Simulation summary

formula & case & method & remark & result \\
\hline
amorphous In-Ga-Zn oxide (In:Ga:Zn = 2:2:1) & O atom (bonded to 1 In, 2 Ga and 1 Zn; 3.64 Å from the defect) at interstitial H (charge -1; as a hydroxyl; nearest metals Ga at 2.3 Å, In at 2.7 Å, Ga at 2.9 Å, In at 2.9 Å and Ga at 2.9 Å) & LAK on r2SCAN geometries & such values missed their lab check; a learned potential made the glass; metals trap two of the electrons, and in HSE06 such forms are almost never as stable as charge +1 & ¹⁷O quadrupole coupling constant (C_Q) 3.41 MHz \\
amorphous InGaZnO$_{4}$ & O atom (bonded to 3 Ga at 1.87 to 2.05 Å), quenched sample no. 3, free of defects & HSE06 on r2SCAN geometries & such values missed their lab check; a learned potential made the glass & ¹⁷O quadrupole coupling constant (C_Q) 4.90 MHz \\
In-Ga-O in the amorphous phase (In:Ga at. ratio 3:1) & O atom (bonded to 4 In; 3.04 Å from the defect) at an O vacancy holding one H (charge -1; as H on metal; the missing O was bonded to 3 In and 1 Ga; nearest metals Ga at 1.3 Å, In at 1.7 Å, In at 2.6 Å, In at 2.6 Å and In at 3.7 Å) & DFT (r2SCAN) & such values missed their lab check; a learned potential made the glass; metals trap two of the electrons, and in HSE06 such forms are almost never as stable as charge +1 & ¹⁷O quadrupole coupling constant (C_Q) 2.03 MHz; quadrupolar asymmetry 0.61 \\
a-InGaZnO (In:Ga:Zn = 3:1:2) & O atom (bonded to 3 In and 1 Zn; 2.16 Å from the defect) at interstitial H (charge +1; as a hydroxyl; nearest metals Zn at 2.3 Å, Zn at 2.5 Å, Zn at 2.5 Å, In at 2.6 Å and In at 2.7 Å) & HSE06 on r2SCAN geometries & such values missed their lab check; a learned potential made the glass; the sign means little, as η is near 1 & ¹⁷O quadrupole coupling constant (C_Q) -2.84 MHz \\
Ga-Zn-O in the amorphous phase (Ga:Zn at. ratio 1:2) & O atom (bonded to 2 Ga and 1 Zn at 1.88 to 2.03 Å), quenched sample no. 2, free of defects & DFT (r2SCAN) & such values missed their lab check; a learned potential made the glass & ¹⁷O quadrupole coupling constant (C_Q) 5.77 MHz; quadrupolar asymmetry 0.48 \\
a-InGaZnO (In:Ga:Zn = 2:1:2) & O atom (bonded to 3 In at 2.05 to 2.10 Å), quenched sample no. 3, free of defects & HSE06 on r2SCAN geometries & such values missed their lab check; a learned potential made the glass & ¹⁷O quadrupole coupling constant (C_Q) 6.96 MHz \\
In-Zn-O in the amorphous phase (In:Zn at. ratio 1:2) & O atom (bonded to 3 In; to 3 In and 1 Zn without the defect; 2.38 Å from the defect) at interstitial H (charge -1; as a hydroxyl; nearest metals Zn at 2.5 Å, Zn at 2.5 Å, Zn at 2.6 Å, Zn at 2.6 Å and In at 2.7 Å) & DFT (r2SCAN) & such values missed their lab check; a learned potential made the glass; it may ionize in a larger cell; metals trap two of the electrons, and in HSE06 such forms are almost never as stable as charge +1 & ¹⁷O quadrupole coupling constant (C_Q) 3.23 MHz; quadrupolar asymmetry 0.29 \\
In-Ga-O in the amorphous phase (In:Ga at. ratio 1:1) & O atom (bonded to 3 In and 1 Ga; 3.45 Å from the defect) at interstitial H (charge +1; as a hydroxyl; nearest metals Ga at 2.4 Å, In at 2.6 Å, Ga at 2.9 Å, In at 3.0 Å and In at 3.2 Å) & LAK on r2SCAN geometries & such values missed their lab check; a learned potential made the glass & ¹⁷O quadrupole coupling constant (C_Q) -2.14 MHz \\
amorphous In$_{2}$O$_{3}$ & O atom (bonded to 3 In; 3.04 Å from the defect) at interstitial H (charge -1; as a hydroxyl; nearest metals In at 2.6 Å, In at 2.7 Å, In at 3.0 Å, In at 3.2 Å and In at 3.2 Å) & LAK on r2SCAN geometries & such values missed their lab check; a learned potential made the glass; it may ionize in a larger cell; metals trap two of the electrons, and in HSE06 such forms are almost never as stable as charge +1; includes a lasting rearrangement of the glass & ¹⁷O quadrupole coupling constant (C_Q) 3.68 MHz \\
amorphous In-Ga-Zn oxide (In:Ga:Zn = 4:2:3) & O atom (bonded to 2 In and 1 Zn; 3.13 Å from the defect) at an O vacancy (charge +2; the missing O was bonded to 2 In, 1 Ga and 1 Zn; nearest metals In at 2.0 Å, Zn at 2.3 Å, Ga at 2.3 Å, In at 2.7 Å and In at 3.4 Å) & DFT (r2SCAN) & such values missed their lab check; a learned potential made the glass; the structure isn't a minimum in HSE06 & ¹⁷O quadrupole coupling constant (C_Q) 5.41 MHz; quadrupolar asymmetry 0.54 \\
amorphous In-Ga-Zn oxide (In:Ga:Zn = 1:2:1) & O atom (bonded to 2 Ga and 1 Zn; 2.57 Å from the defect) at interstitial H (charge +1; as a hydroxyl; nearest metals Zn at 2.4 Å, In at 2.6 Å, In at 2.6 Å, Ga at 2.9 Å and Ga at 3.0 Å) & HSE06 on r2SCAN geometries & such values missed their lab check; a learned potential made the glass & ¹⁷O quadrupole coupling constant (C_Q) 5.13 MHz \\
a-InGaZnO (In:Ga:Zn = 1:1:2) & O atom (bonded to 1 In, 1 Ga and 2 Zn; 3.73 Å from the defect) at interstitial H (charge +1; as a hydroxyl; nearest metals Zn at 2.3 Å, In at 2.5 Å, Zn at 2.6 Å, In at 2.7 Å and Zn at 3.2 Å) & HSE06 on r2SCAN geometries & such values missed their lab check; a learned potential made the glass & ¹⁷O quadrupole coupling constant (C_Q) -1.70 MHz \\
a-InGaZnO (In:Ga:Zn = 10:1:1) & O atom (bonded to 3 In; 3.88 Å from the defect) at interstitial H (charge -1; as H on metal; nearest metals In at 1.9 Å, In at 1.9 Å, In at 2.4 Å, Zn at 2.7 Å and In at 3.0 Å) & HSE06 on r2SCAN geometries & such values missed their lab check; a learned potential made the glass; usually not the lowest form at this charge & ¹⁷O quadrupole coupling constant (C_Q) 6.36 MHz \\
a-InGaZnO (In:Ga:Zn = 2:1:1) & O atom (bonded to 2 In and 1 Zn at 2.00 to 2.11 Å), quenched sample no. 1, free of defects & LAK on r2SCAN geometries & such values missed their lab check; a learned potential made the glass; the sign means little, as η is near 1 & ¹⁷O quadrupole coupling constant (C_Q) -2.61 MHz \\
amorphous Ga$_{2}$O$_{3}$ & O atom (bonded to 3 Ga at 1.86 to 1.90 Å), quenched sample no. 1, free of defects & r2SCAN with semicore states & such values missed their lab check; a learned potential made the glass & ¹⁷O quadrupole coupling constant (C_Q) 6.43 MHz \\
In-Zn-O in the amorphous phase (In:Zn at. ratio 5:1) & O atom (bonded to 4 In at 2.16 to 2.34 Å), quenched sample no. 1, free of defects & DFT (r2SCAN) & such values missed their lab check; a learned potential made the glass & ¹⁷O quadrupole coupling constant (C_Q) 1.02 MHz; quadrupolar asymmetry 0.85 \\
Ga-Zn-O in the amorphous phase (Ga:Zn at. ratio 1:5) & O atom (bonded to 1 Ga and 3 Zn at 1.86 to 2.08 Å), quenched sample no. 1, free of defects & LAK on r2SCAN geometries & such values missed their lab check; a learned potential made the glass & ¹⁷O quadrupole coupling constant (C_Q) -1.88 MHz \\
a-InGaZnO (In:Ga:Zn = 1:1:4) & O atom (bonded to 1 In and 3 Zn; 3.84 Å from the defect) at an O vacancy holding one H (charge +1; as H on metal; the missing O was bonded to 1 In and 3 Zn; nearest metals Zn at 1.9 Å, Zn at 1.9 Å, Zn at 1.9 Å, In at 2.4 Å and Zn at 3.4 Å) & LAK on r2SCAN geometries & such values missed their lab check; a learned potential made the glass & ¹⁷O quadrupole coupling constant (C_Q) -2.11 MHz \\
a-InGaZnO (In:Ga:Zn = 5:1:3) & O atom (bonded to 2 In and 2 Zn; 3.59 Å from the defect) at interstitial H (charge +1; as a hydroxyl; nearest metals Zn at 2.2 Å, Ga at 2.5 Å, In at 2.7 Å, In at 2.7 Å and In at 2.7 Å) & HSE06 on r2SCAN geometries & such values missed their lab check; a learned potential made the glass; the structure isn't a minimum in HSE06 & ¹⁷O quadrupole coupling constant (C_Q) -1.99 MHz \\
a-InGaZnO (In:Ga:Zn = 1:3:2) & O atom (bonded to 1 In, 1 Ga and 1 Zn; 3.01 Å from the defect) at an O vacancy (charge 0; the missing O was bonded to 2 Ga and 1 Zn; nearest metals Ga at 1.6 Å, Ga at 1.7 Å, Zn at 1.8 Å, Ga at 3.7 Å and Zn at 3.9 Å) & HSE06 on r2SCAN geometries & such values missed their lab check; a learned potential made the glass & ¹⁷O quadrupole coupling constant (C_Q) 5.47 MHz \\
a-InGaZnO (In:Ga:Zn = 3:2:1) & O atom (bonded to 1 In, 2 Ga and 1 Zn; to 1 In and 2 Ga without the defect; 2.99 Å from the defect) at an O vacancy holding one H (charge -1; as H on metal; the missing O was bonded to 2 In and 1 Zn; nearest metals In at 2.0 Å, Zn at 2.3 Å, In at 2.5 Å, Ga at 2.8 Å and Ga at 3.4 Å) & DFT (r2SCAN) & such values missed their lab check; a learned potential made the glass; it may ionize in a larger cell; metals trap two of the electrons, and in HSE06 such forms are almost never as stable as charge +1 & ¹⁷O quadrupole coupling constant (C_Q) 2.40 MHz; quadrupolar asymmetry 0.67 \\
a-InGaZnO (In:Ga:Zn = 5:1:6) & O atom (bonded to 2 In and 1 Ga; 3.06 Å from the defect) at interstitial H (charge +1; as a hydroxyl; nearest metals Zn at 2.2 Å, Zn at 2.5 Å, In at 2.6 Å, In at 2.7 Å and Ga at 2.9 Å) & DFT (r2SCAN) & such values missed their lab check; a learned potential made the glass & ¹⁷O quadrupole coupling constant (C_Q) 5.15 MHz; quadrupolar asymmetry 0.48 \\
a-InGaZnO (In:Ga:Zn = 3:1:1) & O atom (bonded to 1 In, 1 Ga and 1 Zn; to 2 In and 1 Zn without the defect; 3.74 Å from the defect) at an O vacancy holding two H (charge +2; as one H on metal and a hydroxyl; the missing O was bonded to 1 In and 3 Zn; nearest metals In at 2.0 Å, Zn at 2.1 Å, Zn at 2.3 Å, Zn at 2.8 Å and Zn at 3.1 Å) & HSE06 on r2SCAN geometries & such values missed their lab check; a learned potential made the glass & ¹⁷O quadrupole coupling constant (C_Q) -4.52 MHz \\